First-principles data

## Hf2RhCu (space group P4/mmm)
HISS results
calculated VBM–CBM gap: 0.00 eV

## tetragonal cesium barium chloride Cs<sub>2</sub>BaCl<sub>4</sub> (space group I4/mmm)
HSE06 results
calculated VBM–CBM gap: 5.86 eV